Calculations on Ba<sub>3</sub>ZrTi<sub>2</sub>O<sub>9</sub> (Amm2, orthorhombic) with DD-RSH-CAM yield a calculated energy gap of 4.48 eV.

Calculations on SrZrSe<sub>3</sub> (Pnma, orthorhombic) (uniaxially strained by -0.5% along [001]) with HSE12s yield a calculated energy gap of 0.88 eV.

With optB86b-vdW, we obtain for C18H4Cl4N4S4 (P-1) (at 1 GPa) a calculated energy gap of 1.16 eV.

With DFT-PBEsol, we obtain for Co2Pd6Ni (Fmmm) (+1.5% biaxial strain in the (001) plane, other dimensions held) a calculated energy gap of 0.00 eV.

With hybrid DFT (HSE06), we obtain for SbInO<sub>3</sub> (Cm, monoclinic) a calculated energy gap of 4.12 eV.

Calculations on KHF<sub>2</sub> (R-3m, rhombohedral) with N12 yield a calculated energy gap of 7.31 eV.

With hybrid DFT (HSE06), we obtain for Mn2CoInN (P4/mmm) a calculated energy gap of 0.00 eV.

Calculations on KBaP (F-43m, cubic) with DD-r2SCANH yield a calculated energy gap of 2.19 eV.

Calculations on BAl3SbAs3 (P3m1) with hybrid DFT (HSE06) yield a calculated energy gap of 0.00 eV.

With HSEsol, we obtain for Pb<sub>3</sub>SnS<sub>4</sub> (C2/c, monoclinic) a calculated energy gap of 0.44 eV.

With DSH, we obtain for elpasolite Cs<sub>2</sub>AgBiCl<sub>6</sub> (under biaxial strain of -1.5% in the (001) plane) a calculated energy gap of 3.92 eV. In the lab, unstrained Cs2AgBiCl6 (Fm-3m) shows a band gap of 2.8 eV (indirect).

Calculations on CrPt<sub>9</sub>Ag<sub>2</sub> (P4/mmm, tetragonal) (AFM, alternating (100) planes) with DFT (r2SCAN) yield a calculated energy gap of 0.00 eV.